| Compound | Symmetry | Functional | Result |
|---|---|---|---|
| Zr8C4ON3 | R-3m, no. 166 | r2SCAN meta-GGA | interband ε2 (3 eV) 4.4; interband ε2 (5 eV) 7.9 |
| C16H18O8Zn | C2, no. 5 | r2SCAN+rVV10 | formation energy -0.5 eV/atom |
| RhVTa2 | P4/mmm, no. 123 | r2SCAN meta-GGA | absorption of a small sphere in water (400 to 700 nm) 13 μm²/μm³; absorption of a small sphere in water (700 to 1350 nm) 3.6 μm²/μm³ |
| Ta2RuPt | C2/m | r2SCAN meta-GGA | mean Bader charge (Ta) 1.24 e; mean Bader charge (Ru) -0.97 e; mean Bader charge (Pt) -1.51 e |
| CuK3O2 | P41212, no. 92 | r2SCAN meta-GGA | gap slope with pressure 116 meV/GPa; calculated gap slope with log volume -3.80 eV; calculated least direct gap slope with log volume -3.80 eV; hydrostatic bulk modulus 32.9 GPa |
| KMo3O14P2 | P21/m, no. 11 | r2SCAN+U | electrons per atom (filled shells, K 3p) 6.0; band centre from the valence band top (filled shells, K 3p) -11.48 eV; electrons per atom (filled shells, Mo 4d) 3.4; band centre from the valence band top (filled shells, Mo 4d) -4.85 eV; electrons per atom (filled shells, P 3p) 1.0; band centre from the valence band top (filled shells, P 3p) -6.31 eV |
| Pt9CrTi2 | P4/mmm, no. 123 | r2SCAN meta-GGA | shear modulus 108 GPa; Young's modulus 283 GPa; Poisson ratio 0.31; density 17.6 g/cm³; hydrostatic bulk modulus 248 GPa; universal anisotropy index 0.28 |
| BeSb2F12 | P1 | r2SCAN+rVV10 | hole density of states mass 19 m_e; effective density of valence states at 300 K 2e+21 per cm³; distance to the next valence band 0.03 eV |